DFT results

| Formula | Symmetry | Case | Theory | Remark | Result |
|---|---|---|---|---|---|
| gas-phase dissociative electron attachment e⁻ + PCl2(OSiMe3) → PCl(OSiMe3)⁻ + Cl | - | - | PBE0-D3(BJ)//ωB97X-D3(BJ) | not checked against measurements | thermochemical reaction threshold ΔE(0 K) 2.62 eV |
| α-cristobalite SiO2(101) with 4.9 Q³ silanols/nm² | - | N atom (in C6H19GaHfN3O2; bonded to 2 C and Hf; one of 3 alike) of the adsorbed product of the step Ga-O-H* + Hf(NMe2)4 → Ga-O-Hf(NMe2)3* + HNMe2 (earlier: GaMe3 binds at O-H and loses Me as CH4, then H2O replaces the grafted group's Me with OH, releasing CH4 (twice)), adsorbate coverage of 0.61 per nm² | r2SCAN+rVV10 | the product may have lower forms | internuclear distance of the nitrogen-carbon bond 1.45 angstrom; internuclear distance of the nitrogen-hafnium bond 2.00 angstrom; Δz above the uppermost heavy atom of the adsorbate-free surface 2.2 angstrom |
| interstitial Cl in the subsurface of Al-terminated θ-CuAl2(001) | - | Cl: 1.4 at./nm², strongest-binding site 2.15–4.3 Å deep | rev-vdW-DF2 | this method missed its lab check on pure metals; metastable, as a structure with a displaced host atom lies lower | formation energy of absorbed chlorine from HCl(g) with ½ H2(g) as byproduct (negative means exothermic) 2.11 eV; E − E(Cl on surface) 3.69 eV |
| aminated monoclinic HfO2(001), with 3.8 bridging NH2 and 3.8 bridging OH per nm² | - | reaction N-H* + Hf(NMe2)4 → N-Hf(NMe2)3* + HNMe2 (first ligand exchange), 1.06 nm² slab cell | RPBE//r2SCAN+rVV10 | r2SCAN+rVV10 missed its lab check on barriers | activation barrier from the adsorbed state 0.53 eV; ETS relative to separated reactants 2.64 eV; reverse activation barrier measured from the adsorbed final state 0.75 eV; overall activation energy, largest rise from any state to a later one, with desorption included 2.64 eV |
| single Sb atom on freestanding pristine monolayer 1T-HfSe2 | - | at its final position after adsorption | r2SCAN+rVV10 | - | Bader charge on the Sb atom 0.33 e; Hirshfeld spin moment of Sb 0.57 Bohr magnetons; net spin moment 1 Bohr magnetons; shortest Sb–Se distance d_min 2.68 angstrom; shortest Sb–Hf distance d_min 2.90 angstrom |
| ruthenium (Ru) | P63/mmc | Sn solute atom at the (0001) surface, terrace adsorption of atomic Sn at the hcp hollow, line density 1/(8.1 Å) parallel to the close-packed B ledge (triangular riser), unreconstructed (01-19) vicinal face, terraces of mean width 10.5 Å bounded alternately by A and B ledges | DFT (PBEsol) | converged only to about 0.04 eV | ΔΦ relative to the clean surface -0.09 eV |
| loss of one H atom from adsorbed CH3NH2 to the surface, forming CH3NH* and H*, on Si-terminated NbSi2(10-12) | - | - | rev-vdW-DF2 | not checked against measurements; the surface itself rearranges | ΔrE for separately adsorbed species -0.87 eV |
| ordered In0.125Al0.875N | Cm | Cd_Al defect, alloy with ordered site occupancy, 2a crystallographic site with 4 adjacent nitrogen atoms, 1.91 Å away on average | hybrid DFT (HSE06) | a further charge may be stable; not checked against measurements | q_max (stable charge states) 0.00 e; minimum stable charge state -1 e |
| the reaction MoH2Cp2* → MoHCp2* + H* on Mo/N-terminated β-Mo2N(001) | - | - | rev-vdW-DF2 | this method puts whole depositions too far uphill | ΔrE for separately adsorbed species 0.23 eV |
| e + SiH(SiH3)2 → SiH3 + SiH3SiH+ + 2e (dissociative ionization, gas phase) | - | - | CCSD(T)//ωB97X-D3(BJ) | not checked against measurements | thermochemical reaction threshold ΔE(0 K) 10.84 eV |
| non-crystalline In–Ga–Zn oxide with [In]:[Ga]:[Zn] = 3:1:1 | - | In atom (bonded to 6 O; 2.50 Å from the defect) at an O vacancy holding two H (charge +2; as one H on metal and a hydroxyl; the missing O was bonded to 3 In; nearest metals In at 1.8 Å, In at 2.5 Å, In at 2.7 Å, Zn at 3.3 Å and In at 3.5 Å) | DFT (r2SCAN) | such values missed their lab check, which had only other elements; a learned potential made the glass | ¹¹⁵In quadrupole coupling C_Q (eQV_zz/h) -297 MHz; EFG tensor asymmetry 0.43 |
| missing N atom near the interface of a Si3N4 film on Si(111) | - | at a depth of 2.2 Å in amorphous Si3N4 from interface 2, 3-fold coordinated by Si | hybrid DFT (HSE06) | one site in one model | integrated spin density in charge state +1 0.00 Bohr magnetons; shortest distance between Si atoms on opposite sides of the vacancy, charge state +1 2.49 angstrom |
| NaCl-type MgO with 2 Be substituted for Mg per 16 formula units | - | single SQS, (111) film under -1% biaxial strain, space group P1, pseudocubic axes a ≤ b ≤ c | DFT (LDA) | the same calculation in PBEsol on the r2SCAN+rVV10 structure missed its lab check | aa component of the electronic dielectric tensor 3.13; high-frequency dielectric constant along b 3.13; ε^∞_cc 3.15 |
| interstitial O in amorphous Ga-Zn-O with an Ga/Zn atomic ratio of 1/5 | - | at a site where it rests at charge 0 as a peroxide ion, with O bonded to Zn at 2.03 Å, Zn at 2.04 Å, Zn at 2.06 Å, and O bonded to Zn at 1.93 Å, Zn at 2.10 Å, Fermi level at the conduction band minimum, against ½O2 | HISS | a learned potential made the glass; not checked against measurements, and a related check on crystals missed; a single hole may be bound too weakly; one site in one model | defect formation energy, q = -1 -0.45 eV |
| Si(100)-(2×1) with one OH and one H coadsorbed on each dimer in a non-alternating arrangement along the row | - | adsorbed product of the step O-H* + O-Hf(NEtMe)3* → (O)2Hf(NEtMe)2* + HNEtMe (earlier: Hf(NEtMe)4 binds at O-H and loses NEtMe as HNEtMe), adsorbate coverage of 0.85 per nm² | r2SCAN on r2SCAN+rVV10 geometries | the product may have lower forms | vacuum-level shift upon adsorption (vs. the adsorbate-free surface) -0.35 eV |
| substitutional F at the O site in low-density amorphous InGaZnO4 (ρ = 5.24 g/cm³) | - | Fermi level at the conduction band edge, reference states ½F2 and ½O2, oxygen site with original nearest neighbors Ga (1.82 Å) and In (2.15, 2.19 Å) | DFT (r2SCAN) | a learned potential made the glass; not checked against measurements; one site in one model; in a larger cell the conduction band may take its electrons; includes a lasting rearrangement of the glass | defect formation energy, q = -1 0.52 eV |
| InGaZnO4 (R3m) with Sn on 6.25% of the Ga sites (7.7×10²⁰ cm⁻³) | - | crystal with Ga and Zn in separate layers, periodic array of neutral dopants, at the undoped r2SCAN lattice, no spin-orbit coupling | TASK on r2SCAN geometries | the same calculation in HSE06 missed its lab check | theoretical doped-minus-undoped band gap difference using the host-like band edges -0.151 eV |
| clean (010) surface of orthorhombic NiSi (Pnma, b < a and b < c) | - | RuO4 adsorbed, in-plane cell area 1.13 nm², pressure of the gas 10 Pa | transition-state theory on rev-vdW-DF2//r2SCAN+rVV10 | not checked against measurements; its electronic state is in doubt; the adsorbed molecule has a nearly broken bond; the slab has a lower form | log10 θeq of the intact molecule at 250 °C, neglecting reactions 0.0 |
| Pca2₁ HfO2 with 3.12% Ca on cation sites, compensated by vacancies on 1.56% of O sites | - | film orientation (001), biaxial strain +2%, one Hf31CaO63 SQS, switching path: uniform, via Pbcm, oxygen through the cation planes | DFT (LDA) | not checked against measurements | polarization switching barrier 157.5 meV per formula unit; end-point energy difference of the switching path (final minus initial) at fixed dopant arrangement -0.1 meV per formula unit; ferroelectric polarization Ps along c, half of the total reversal 2P_s 67.0 μC/cm2 |
| isolated neutral Ne–Ir atom pair | - | lowest electronic state found, relative to the separated-atom limit | scalar-relativistic LDA | not checked against measurements; lacks spin-orbit coupling, which matters here | interaction energy at a separation of 2.6 Å -0.037 eV; interaction energy at a separation of 2.8 Å -0.056 eV |
| PCl⁻ + H dissociation channel of electron attachment to an isolated PHCl molecule | - | - | ωB97M-V//ωB97X-D3(BJ) | not checked against measurements | thermochemical reaction threshold ΔE(0 K) 1.90 eV |
| reaction Al(iPr-amd)Cl* → AlCl* + iPr-amd* on Al/Ni-terminated NiAl(110) | - | iPr-amd: N,N'-diisopropylacetamidinate | optB88-vdW//rev-vdW-DF2 | the same calculation in rev-vdW-DF2 missed its lab check; the saddle has no imaginary mode on a rigid slab; DFT didn't follow the whole path | activation energy (Ea) relative to the adsorbed reactant state 1.05 eV |
| the gas-phase dissociation SeOBr⁺ → SeO⁺ + Br | - | - | ωB97M-V//ωB97X-D3(BJ) | not checked against measurements | dissociation energy D_0 2.28 eV |
| the gas-phase dissociative ionization e⁻ + WOF → WF⁺ + O + 2 e⁻ | - | - | CCSD(T)//ωB97X-D3(BJ) | not checked against measurements | thermochemical reaction threshold ΔE(0 K) 15.80 eV |